DFT results

| formula | symmetry | theory | result |
|---|---|---|---|
| Mn4Li3O8 | C2/m, monoclinic | r2SCAN+U | volume 9.6 Å³/atom |
| SrIn2Ga | Amm2 | r2SCAN meta-GGA | width of hyperbolic range 0.00 eV; mean interband ε2 from 800 to 2500 nm 44 |
| Sc2UCa3P6 | C2/m, monoclinic | r2SCAN meta-GGA | volume 22.0 Å³/atom |
| KPu4Cl12 | Im-3 | r2SCAN+rVV10 | formation energy -2.40 eV/atom |
| IrCdLa2O6 | P21/c, monoclinic | r2SCAN meta-GGA | field gradient Vzz (La) -10.9 ×10²¹ V/m²; field gradient's asymmetry (La) 0.19; quadrupole coupling size (La) 54.1 MHz; highest NQR line (La) 11.5 MHz; field gradient Vzz (Cd) 4.58 ×10²¹ V/m²; field gradient's asymmetry (Cd) 0.72 |
| C8H12N2O8Zn | P21/c, monoclinic | r2SCAN+rVV10 | nearest neighbours (H–O) 0.98 Å; nearest neighbours (H–C) 1.08 Å; nearest neighbours (C–O) 1.25 Å; nearest neighbours (N–C) 1.34 Å; nearest neighbours (Zn–O) 2.10 Å |
| Ag3TlF7 | Cm, monoclinic | r2SCAN meta-GGA | theoretical band gap with spin-orbit coupling 0.00 eV |
| CuCo3La2Ge4 | P-4m2, tetragonal | r2SCAN meta-GGA | field gradient Vzz (La) 1.93 ×10²¹ V/m²; field gradient's asymmetry (La) 0.97; quadrupole coupling size (La) 9.59 MHz; highest NQR line (La) 1.85 MHz; field gradient Vzz (Cu) 0.36 ×10²¹ V/m²; field gradient's asymmetry (Cu) 0.01 |
| GaAu2Sr2 | C2/m, monoclinic | r2SCAN meta-GGA | nearest neighbours (Au–Ga) 2.60 Å; nearest neighbours (Sr–Au) 3.23 Å |
| Co8La3CaP8 | P4/mmm, tetragonal | r2SCAN meta-GGA | nearest neighbours (Co–P) 2.20 Å; nearest neighbours (Ca–P) 2.99 Å; nearest neighbours (La–P) 3.15 Å |
| Mn4NiO8 | C2/m, monoclinic | r2SCAN+U | site moments (Ni) 1.45 μB |
| Cu2Pd4La | I4/mmm, tetragonal | r2SCAN meta-GGA | nearest neighbours (Cu–Cu) 2.62 Å; nearest neighbours (Pd–Pd) 2.70 Å; nearest neighbours (La–Pd) 2.80 Å |
| Ga2SO9TeH2 | P21/m, monoclinic | r2SCAN+rVV10 | mean Bader charge (Ga) 2.07 e; mean Bader charge (H) 0.63 e; mean Bader charge (Te) 2.52 e; mean Bader charge (S) 4.07 e; mean Bader charge (O) -1.33 e |
| Zr4NiCu | I422 | r2SCAN meta-GGA | mean Bader charge (Zr) 0.69 e; mean Bader charge (Ni) -1.45 e; mean Bader charge (Cu) -1.33 e |
| ScNbCoRu | P4mm | r2SCAN meta-GGA | electrons per atom (filled shells, Ru 4d) 7.4; band centre from the Fermi level (filled shells, Ru 4d) -2.71 eV |
| Al4Au3NiLa2 | P-4m2, tetragonal | r2SCAN meta-GGA | formation energy -0.75 eV/atom |